r²SCAN+rVV10 run on C19H14NP (P-1) finished: bulk modulus divided by modulus of rigidity = 2.67, vl = 3.51 km/s, sound velocity vT (shear mode) = 1.75 km/s, average speed of sound = 1.97 km/s, θD = 271 K, minimum lattice thermal conductivity κ_min = 0.83 W/m-K
r²SCAN run on Ga3Co5Ge2 (Cmcm, no. 63) finished: electron occupation of the 4s subshell per germanium atom = 1.4, barycentre of the filled part of the Ge 4s band referenced to the Fermi energy = -9.36 eV, electron occupation of the 4p subshell per germanium atom = 2.9, barycentre of the filled part of the Ge 4p band referenced to the Fermi energy = -4.15 eV
r²SCAN run on SnGaS2 (I4/mcm, no. 140) finished: DOS at the Fermi level = 0.26 per eV per atom
r²SCAN shifted to the HSE06 gap run on Er4Na5Si4O16F (I-4, no. 82) finished: no(589 nm) = 1.71, index of refraction along c at a wavelength of 589 nm = 1.70
r²SCAN+rVV10 run on HfSe4Br2Cl4 (P-1, no. 2) finished: density-of-states mass of conduction electrons = 4.6 m_0, effective conduction band density of states (300 K) = 2.5e+20 cm⁻³, CB1–CB2 separation = 1.06 eV, effective mass (holes) = 3.5 m_0, valence-band density-of-states effective mass = 6.6 m_0, effective density of states for holes at room temperature = 4.3e+20 cm⁻³
r²SCAN+rVV10 run on C24H37AuCl4O10 (P-1, no. 2) finished: electron occupation of the 2p subshell per oxygen atom = 4.5, centroid of the occupied O 2p PDOS (E_VBM = 0) = -5.19 eV, electron occupation of the 3p subshell per chlorine atom = 5.4, centroid of the occupied Cl 3p PDOS (E_VBM = 0) = -2.89 eV
r²SCAN+rVV10 shifted to the HSE06 gap run on Mg(H2PO2)2·6H2O (P42/nmc, no. 137) finished: static index of refraction (electronic only) = 1.50, optical permittivity ε_opt = 2.24, index of refraction at 589 nm = 1.51, Δn (long-wavelength limit) = 0.002, birefringence at 589 nm = 0.002, Abbe number = 69
HSE run on NiCo3O8 (C2/m) finished: largest absolute integrated magnetization in any Co atomic sphere = 1.05 μB
r²SCAN run on RuMnLaC2 (I-4m2, no. 119) finished: average QTAIM charge of La = 1.53 e, average QTAIM charge of Mn = 0.88 e, average QTAIM charge of Ru = 0.20 e, average QTAIM charge of C = -1.31 e
r²SCAN run on Rh6MgGe3P (P-6m2, no. 187) finished: intensity reflection coefficient at 450 nm = 43 %, intensity reflection coefficient at 550 nm = 51 %, intensity reflection coefficient at 633 nm = 50 %, intensity reflection coefficient at 650 nm = 49 %
r²SCAN run on In2Pd4YBa (P-6m2, no. 187) finished: interband ε2 at 0.5 eV = 77, interband ε2 at 0.75 eV = 40, interband ε2 at 1 eV = 20, interband ε2 at 1.25 eV = 11, interband ε2 at 1.5 eV = 9.5, interband ε2 at 2 eV = 8.7
r²SCAN run on Bi2RhCoZr2 (Pm, no. 6) finished: density-of-states mass of conduction electrons = 1.7 m_0, effective conduction band density of states (300 K) = 5.5e+19 cm⁻³, CB1–CB2 separation = 0.13 eV, effective mass (holes) = 0.77 m_0, valence-band density-of-states effective mass = 1.2 m_0, effective density of states for holes at room temperature = 3.3e+19 cm⁻³